Calculated properties

Calculations on the polar Pca2₁ phase of HfO2 with 12.5 cat.% La and compensating vacancies on 3.12% of O sites (film constrained in plane to the (001) net of the polar phase, biaxially strained by 0%, own lowest-energy orientation, alloy modeled by one Hf28La4O62 SQS) with GGA-PBEsol (remark: not checked against measurements) yield an energy referenced to the polar Pca21 film of 0.0 meV per formula unit. With r²SCAN, we obtain for ZrO2 + 12.5 at.% Ti (cation basis), orthorhombic Pbca, antipolar (film constrained in plane to the (001) net of the polar phase, biaxially strained by 0%, own lowest-energy orientation, alloy modeled by one Zr28Ti4O64 SQS) (remark: not checked against measurements) an energy referenced to the polar Pca21 film of 7.1 meV per formula unit. With LDA, we obtain for Er-doped antipolar orthorhombic Pbca ZrO2 with 6.25% Er on the cation sites and 1.56% charge-compensating O vacancies on the O sites (film constrained in plane to the (001) net of the polar phase, biaxially strained by 0%, own lowest-energy orientation, alloy modeled by one Zr30Er2O63 SQS) (remark: not checked against measurements) an energy referenced to the polar Pca21 film of -7.8 meV per formula unit. With r²SCAN, we obtain for antipolar orthorhombic (Pbca) HfO2 with Y on 6.25% of the cation sites and compensating vacancies on 1.56% of the O sites (clamped to the polar phase's (111) plane at -2% biaxial strain, in its own lowest orientation, one quasi-random Hf30Y2O63 cell) (remark: not checked against measurements) an energy referenced to the polar Pca21 film of -13.6 meV per formula unit. Calculations on Hf0.5Zr0.5O2 + 12.5 at.% Ce (cation basis), orthorhombic Pbca, antipolar (film constrained in plane to the (001) net of the polar phase, biaxially strained by -2%, own lowest-energy orientation, alloy modeled by one Hf14Zr14Ce4O64 SQS) with HSE06 on r2SCAN+rVV10 geometries (remark: not checked against measurements) yield an energy referenced to the polar Pca21 film of -31.6 meV per formula unit. Calculations on polar orthorhombic (Pca21) ZrO2 with Lu on 6.25% of the cation sites and compensating vacancies on 1.56% of the O sites (clamped to the polar phase's (001) plane at +2% biaxial strain, in its own lowest orientation, one quasi-random Zr30Lu2O63 cell) with r²SCAN (remark: not checked against measurements) yield an energy referenced to the polar Pca21 film of -13.9 meV per formula unit. With r²SCAN, we obtain for Hf0.5Zr0.5O2, tetragonal, S.G. P42/nmc, 6.25% of cation sites occupied by Sn (film constrained in plane to the (111) net of the polar phase, biaxially strained by -2%, own lowest-energy orientation, alloy modeled by one Hf15Zr15Sn2O64 SQS) (remark: the same calculation in r2SCAN+rVV10 missed its lab check; the tetragonal cell is distorted, and is tetragonal only on average) an energy referenced to the polar Pca21 film of 14.3 meV per formula unit. With r2SCAN+rVV10, we obtain for Sc-doped antipolar orthorhombic Pbca HfO2 with 12.5% Sc on the cation sites and 3.12% charge-compensating O vacancies on the O sites (film constrained in plane to the (111) net of the polar phase, biaxially strained by +2%, own lowest-energy orientation, alloy modeled by one Hf28Sc4O62 SQS) (remark: not checked against measurements) an energy referenced to the polar Pca21 film of -5.7 meV per formula unit. Calculations on Sr-doped antipolar orthorhombic Pbca HfO2 with 6.25% Sr on the cation sites and 3.12% charge-compensating O vacancies on the O sites (film constrained in plane to the (001) net of the polar phase, biaxially strained by +2%, own lowest-energy orientation, alloy modeled by one Hf30Sr2O62 SQS) with HSE06 on r2SCAN+rVV10 geometries (remark: not checked against measurements) yield an energy referenced to the polar Pca21 film of -21.2 meV per formula unit. Calculations on the polar Pca2₁ phase of Hf0.5Zr0.5O2 with 6.25 cat.% Er and compensating vacancies on 1.56% of O sites (film constrained in plane to the (001) net of the polar phase, biaxially strained by 0%, own lowest-energy orientation, alloy modeled by one Hf15Zr15Er2O63 SQS) with r²SCAN (remark: not checked against measurements) yield an energy referenced to the polar Pca21 film of 0.0 meV per formula unit. With GGA-PBEsol, we obtain for O-deficient t-ZrO2 (P42/nmc) with 1.56% of O sites vacant and uncompensated (coherent with the polar phase's (001) plane at 0% biaxial strain, in its own energetically preferred orientation, Zr32O63 simulation cell) (remark: the same calculation in r2SCAN+rVV10 missed its lab check) an energy referenced to the polar Pca21 film of 31.5 meV per formula unit. With r2SCAN+rVV10, we obtain for the polar Pca2₁ phase of HfO2 with 6.25 cat.% Gd and compensating vacancies on 1.56% of O sites (film constrained in plane to the (111) net of the polar phase, biaxially strained by 0%, own lowest-energy orientation, alloy modeled by one Hf30Gd2O63 SQS) (remark: not checked against measurements) an energy referenced to the polar Pca21 film of 0.0 meV per formula unit. With LDA, we obtain for monoclinic (P21/c) Hf0.5Zr0.5O2 (clamped to the polar phase's (011) plane at +2% biaxial strain, in its own lowest orientation, one quasi-random Hf16Zr16O64 cell) (remark: not checked against measurements) an energy referenced to the polar Pca21 film of 16.6 meV per formula unit.